Simulation summary

monoclinic PtCuAl2 (P2/m, #10), +3% equibiaxial strain in (001), other strain components zero by LDA → density of states within about 0.2 eV of the Fermi energy 0.347 states/eV per atom, mean Fermi velocity ⟨v_F⟩ 7.127 10⁵ m/s, strain energy per atom 28.10 meV atom⁻¹, mean in-plane normal stress in the tension-positive convention 10.12 GPa
monoclinic Ag2GeS3 (Cc, #9) by GGA-PBEsol → mean bond length between the Ag site and its 4 nearest neighbours 2.500 angstrom
orthorhombic VTaO4 (Pnc2, #30) by r²SCAN → max. atomic spin moment m_s 1.505 μ_B
orthorhombic GeZr3O8 (Pmm2, #25) by SevenNet-0 (machine-learned potential) → enthalpy of formation -2.82 eV per atom
monoclinic Sc2Al3BN6 (Cm, #8) by LDA → electron effective mass 1.33 m_e
tetragonal WCu (P4/nmm, #129), -1.6% equibiaxial strain in (100) by PET-MAD-S 1.6 (machine-learned potential) → mean atomic volume 13.9 Å3/atom
monoclinic Ca2HfSnO6 (C2/m, #12), in the unit cell of Sr2HfSnO6 by r²SCAN → mean distance to the closest neighbouring atom 2.160 angstrom, mean bond length between the Ca site and its 5 nearest neighbours 2.475 angstrom
cubic IrSi (F-43m, #216), pressure: 12 GPa by RPBE (remark: without LO-TO splitting) → top zone-centre optical mode 448 cm^-1
monoclinic AlInGa4As6 (Cm, #8), +2.4% equibiaxial strain in (001) by MACE-MPA-0 (machine-learned potential) → lowest zone-center optical phonon frequency (negative if imaginary) 53.62 cm^-1
ZrCo2 (Fd-3m) by GGA-PBEsol → unit cell dimension a 6.809 angstrom, mass density 8.800 g/cc, mean distance to the closest neighbouring atom 2.546 angstrom, shortest Zr nearest-neighbour distance 2.823 angstrom, longest Zr bond length in the first coordination shell 2.948 angstrom; vs experimental value: a = 6.95 Å (C15), density = 8.46 g/cm³
h-BN (P63/mmc), -0.8% uniaxial strain along [11-20] by LDA → strain energy per atom 1.530 meV atom⁻¹, σ (uniaxial, tension positive) -7.194 GPa
rhombohedral LiBiO3 (R-3c, #167) by LDA → enthalpy of formation -1.45 eV per atom
rhombohedral B6Sb (R-3m, #166) by PBE+D3 → mean atomic volume 10.5 Å3/atom
orthorhombic MnFePdNi5 (Amm2, #38) by GGA-PBE → net spin moment 1.22 μB/atom
KSc3VP4 (P-43m), -1.2% biaxial strain in the (001) plane by LDA → mass density 2.520 g/cc, mean distance to the closest neighbouring atom 2.458 angstrom, shortest Sc nearest-neighbour distance 2.553 angstrom, longest Sc bond length in the first coordination shell 2.555 angstrom, strain perpendicular to the (001) plane 1.480 %
trigonal SiO2 (P3_121, #152), +3.6% equibiaxial strain in (0001), other strain components zero by LDA → static relative permittivity 4.6; vs experimental value: unstrained SiO2 (quartz, P3121): static permittivity = 4.52